First-principles data

(110) tetragonal Al2NiTa surface [P4/mmm], 6.0 Å thick layer / HSE03+SOC / density of states within about 0.2 eV of the Fermi level 0.526 states/eV per atom
(010) monoclinic ordered GaP0.5Sb0.5 surface [C2/m], 7.3 Å thick layer / HISS (remark: doubtful) / density of states within about 0.2 eV of the Fermi level 0.302 states/eV per atom